Computed values

| formula | case | theory | zero-phonon energy for hole capture at a centre of charge -1 [eV] | Franck-Condon shift d$_{FC}$ for capture of a hole by a center of charge -1 [eV] |
|---|---|---|---|---|
| α-La$_2$W$_2$O$_9$ | O$_{i}$ defect | r2SCAN with HSE06 band edges | 2.65 | 2.32 |